Calculated properties

We ran HSE06 on a neutral S vacancy (site 3 of 4) in Cd6ZnS7 [I-4m2] (28-atom host supercell, chemical potentials taken from the elemental phases) and found that its formation energy E_f is 2.9 eV.
When a neutral O vacancy in SrIrRhO6 [P312] (27-atom cell, from the pure elements) is calculated with SevenNet-0 (machine-learned potential), the formation energy E_f is 1.7 eV.
When a neutral Al vacancy (site 1 of 5) in Mo2CoAl9 [P1] (36-atom host supercell, chemical potentials taken from the elemental phases) is calculated with PET-OMat-S (machine-learned potential), the formation energy E_f is 1.1 eV.
When a neutral Zn-on-Ni antisite in ScNiZn3 [Pm-3m] (30-atom cell, from the pure elements) is calculated with PBEsol, the formation energy E_f is 0.2 eV.
We ran LDA on a neutral Mg vacancy (site 4 of 7) in Mg14YSn [Amm2] (32-atom host supercell, chemical potentials taken from the elemental phases) (remark: doubtful: it includes the strain energy of another functional's geometry) and found that its formation energy E_f is 1.0 eV.
When a neutral Al vacancy (next to 10 Al and 1 Mn) in MnCoAl12 [Amm2] (42-atom host supercell, chemical potentials taken from the elemental phases) is calculated with LDA (remark: doubtful: it includes the strain energy of another functional's geometry), the formation energy E_f is 0.6 eV.
When a neutral Si vacancy (next to 5 Fe, 2 Ir and 6 Si) in Fe3IrSi4 [R3] (32-atom host supercell, chemical potentials taken from the elemental phases) is calculated with HSE06 (remark: doubtful: it includes the strain energy of another functional's geometry), the formation energy E_f is 1.0 eV.
We ran r2SCAN on a neutral Al vacancy (site 1 of 3) in Y2AgAl8 [P4/mmm] (33-atom host supercell, chemical potentials taken from the elemental phases) and found that its formation energy E_f is 1.1 eV.
We ran PBEsol on a neutral O vacancy (site 8 of 8) in HfSn3O8 [Cm] (36-atom host supercell, chemical potentials taken from the elemental phases) and found that its formation energy E_f is 4.7 eV.
When a neutral H interstitial defect in Pb3SnSe4 [I4/mmm] (32-atom host supercell, chemical potentials taken from the elemental phases) is calculated with r2SCAN (remark: doubtful), the formation energy E_f is 1.2 eV.
We ran LDA on a neutral Bi vacancy in Ca3Bi2Sb [P-31m] (36-atom host supercell, chemical potentials taken from the elemental phases) (remark: doubtful: it includes the strain energy of another functional's geometry) and found that its formation energy E_f is 1.0 eV.
When a neutral Sb vacancy (site 3 of 3) in AgSn2Sb3 [Cc] (36-atom host supercell, chemical potentials taken from the elemental phases) is calculated with MACE-MPA-0 (machine-learned potential), the formation energy E_f is 0.3 eV.
When a neutral Sc vacancy (6-fold site) in Sc8ZrN6 [R-3] (30-atom host supercell, chemical potentials taken from the elemental phases) is calculated with PET-MAD-S 1.6 (machine-learned potential), the formation energy E_f is 3.9 eV.
We ran r2SCAN on a neutral Ir vacancy in IrCo5Al2 [Amm2] (32-atom host supercell, chemical potentials taken from the elemental phases) (remark: doubtful: the cells may differ in a second way, such as a distortion that only some of them made, so their differences needn't come from the stated change) and found that its formation energy E_f is 1.7 eV.
When a neutral Ba vacancy (10-fold site) in Ba2ZnS3 [Pnma] (48-atom host supercell, chemical potentials taken from the elemental phases) is calculated with PBEsol (remark: doubtful), the formation energy E_f is 7.1 eV.
When a neutral Si vacancy (next to 4 Hf, 1 Nb and 4 Si) in HfTiNbSi6 [Cm] (36-atom host supercell, chemical potentials taken from the elemental phases) is calculated with r2SCAN, the formation energy E_f is 2.0 eV.
We ran SevenNet-0+D3(BJ) (machine-learned potential) on a neutral S vacancy (6-fold site) in Bi3TeS2 [P-3m1] (48-atom host supercell, chemical potentials taken from the elemental phases) and found that its formation energy E_f is 1.8 eV.
When a neutral Cu vacancy (site 1 of 5) in LaCu10In [Pmmm] (24-atom host supercell, chemical potentials taken from the elemental phases) is calculated with r2SCAN, the formation energy E_f is 0.7 eV.
We ran PET-OMat-S (machine-learned potential) on a neutral S vacancy (next to 2 Sn and 1 V) in VSnPtS6 [Cm] (27-atom host supercell, chemical potentials taken from the elemental phases) (remark: doubtful: it includes the strain energy of another functional's geometry) and found that its formation energy E_f is 0.8 eV.
We ran SOGGA11 on a neutral Ba interstitial in BaSr15 [P4/mmm] (32-atom cell, Sr-rich) (remark: doubtful: it includes the strain energy of another functional's geometry) and found that its formation energy E_f is 1.5 eV.
We ran PBEsol on a neutral Ca vacancy (4-fold site) in Ca5TaN4F2 [Amm2] (36-atom host supercell, chemical potentials taken from the elemental phases) (remark: doubtful: a missing or small moment may come from starting with too little spin, or none) and found that its formation energy E_f is 0.9 eV.
We ran r2SCAN on a neutral Ti vacancy (site 1 of 3) in ordered Zr0.625Ti0.375N [P2/m] (32-atom host supercell, chemical potentials taken from the elemental phases) and found that its formation energy E_f is 2.7 eV.
When neutral antisite Ge on the Rh sublattice (site 3 of 3) in Sc6Rh5Ge [Immm] (24-atom host supercell, chemical potentials taken from the elemental phases) is calculated with PBEsol, the formation energy E_f is 0.6 eV.
When neutral antisite Zn on the Ta sublattice in Ta2MoZn [P4/mmm] (32-atom host supercell, chemical potentials taken from the elemental phases) is calculated with PET-MAD-S 1.6 (machine-learned potential), the formation energy E_f is 0.7 eV.